## reaction CH3C(CH2)CH3* → CH3C(CH2)CH2* + H* on Al-terminated RuAl(100) precovered with 1.9 tmm per nm², 1.07 nm² cell, tmm: trimethylenemethane
harmonic transition-state theory on RPBE//rev-vdW-DF2 results
remark: any barrier to entering the layer is left out
log10 of the probability of reaction per impinging gas molecule at 300 °C, provided the layer does not block it: -16.6

## free-standing ZrO₂ slab (parent phase: polar orthorhombic Pca21, orientation: (001), cation layers: 4), polarization along the c axis, (1×2) surface cell, 1 O²⁻ added to the positive side and 1 removed from the negative side per 53 Å²
PBEsol on r²SCAN+rVV10 geometries results
remark: not checked against measurements; it may have no barrier to the lower form; only metastable
surface formation energy (mean of both faces): 1.7 J/m²
energy above the bulk monoclinic (P21/c) polymorph: 780.7 meV per cation
electron potential energy in vacuum outside the positive polar surface minus that outside the negative one: -0.81 eV

## gas-phase reaction HF + cyclo[CH2SiH2CH2SiH2] → CH3SiH2CH2SiH2F, second reactant: a molecular model of a carbosilane ring of two Si; surface modeled: a low-k organosilicate
transition-state theory with Eckart tunneling on PBE0-D3(BJ)//ωB97X-D3(BJ) results
remark: not checked against measurements
log10 k at 100 °C (high-pressure limit, k in cm³ molecule⁻¹ s⁻¹): -25.6
log10 k at 200 °C (high-pressure limit, k in cm³ molecule⁻¹ s⁻¹): -22.9
log10 k at 300 °C (high-pressure limit, k in cm³ molecule⁻¹ s⁻¹): -21.1
log10 k at 400 °C (high-pressure limit, k in cm³ molecule⁻¹ s⁻¹): -19.8

## BaZrO₃ (perovskite), (110) film at +2% biaxial strain, space group Ibam, pseudocubic axes a ≤ b
PBEsol results
remark: not checked against measurements
lattice parameter a: 4.190 angstrom
lattice parameter b: 4.190 angstrom
length of lattice vector c: 4.262 angstrom
V/f.u.: 74.76 Å^3
mean interoctahedral B–X–B bond angle: 173.1 deg
largest absolute difference between a cell angle and 90°: 2.0 deg

## gas-phase reaction Sb(NEtMe)3 → Sb(NHMe)(NEtMe)2 + C2H4
transition-state theory on CCSD(T)//PBE0-D3(BJ) results
remark: not checked against measurements
log10 k_uni (s⁻¹) in the high-pressure limit at 200 °C: -15.5
log10 k_uni (s⁻¹) in the high-pressure limit at 300 °C: -10.5
log10 k_uni (s⁻¹) in the high-pressure limit at 400 °C: -6.9

## Cu (Fm-3m), in uniaxial strain normal to (111), lateral lattice held
r²SCAN results
ΔV/V0 at 1.2% tensile strain: 1.2 %
ΔV/V0 at 3% tensile strain: 3.0 %
ΔV/V0 at 6% tensile strain: 6.0 %
ΔV/V0 at 9% tensile strain: 9.0 %
ΔV/V0 at 12% tensile strain: 12.0 %
ΔV/V0 at 15% tensile strain: 15.0 %

## bare (111)-oriented rhodium surface, Co atom (bonded to 5 C; one of 2 alike) of intact adsorbed dicobalt hexacarbonyl tert-butylacetylene, θ = 1.01 nm⁻²
RPBE ΔSCF on r²SCAN+rVV10 geometries results
remark: not checked against measurements; at best metastable, as a reacted form is lower; less sure for a transition metal in a compound
core-level Co 2p3/2 binding-energy shift (relative to Co bonded to 5 C and Co in gaseous CCTBA, after adding the adsorbate-free surface's work function): -2.23 eV

## one Au atom on a free-standing 1H-TaS₂ sheet with an O impurity on one S site of the upper surface, at its adsorption site for approach from above, sheet supercell of 48 atoms
rev-vdW-DF2 results
vacuum level on the atom's side minus Fermi level: 5.69 eV